Q: What does LDA give for the neutral phosphorus vacancy (next to 3 B) in Ga2B3P5 [No. 44] (30-atom supercell, referenced to the pure elements) (remark: doubtful: it includes the strain energy of another functional's geometry)?
A: The defect formation enthalpy ΔHf is 2.97 eV.

Task: estimate the r2SCAN result for the neutral germanium vacancy (site 3 of 3) in ScGe3 [No. 63] (scandium-rich, 32 atoms/cell).
Answer: defect formation enthalpy ΔHf 0.69 eV

Task: estimate the PBEsol result for the neutral magnesium self-interstitial in MgY2Sc [No. 99] (32-atom supercell, referenced to the pure elements).
Answer: defect formation enthalpy ΔHf 1.77 eV

Q: What does HSE06 give for the neutral rhodium vacancy in a sheet of GeRhTe3 (30-atom supercell, referenced to the pure elements) (remark: doubtful: it includes the strain energy of another functional's geometry)?
A: The defect formation enthalpy ΔHf is 4.11 eV.